Computed values

At the r²SCAN+rVV10 shifted to the HSE06 gap level, C14H20O3 in P-1, triclinic shows an E_onset (direct absorption, α = 1/μm) of 5.81 eV, a calculated absorption onset energy minus bandgap of 0.05 eV, an E_onset (direct absorption, α = 10/μm) of 6.13 eV, a 589 nm absorption coefficient due to k-conserving transitions of 0.00 per μm and an ideal solar conversion efficiency of a 0.5 micron thick PV cell without phonon-assisted absorption of 0.0 %.